Calculated properties

PBE run on europium(III) fluoride (Pnma, orthorhombic) finished: formation energy = -3.61 eV per atom; vs expt.: formation enthalpy = -1638 kJ/mol, or -4.2442 eV/atom
r2SCAN run on gadolinium scandate (Pnma, orthorhombic) finished: formation energy = -3.81 eV per atom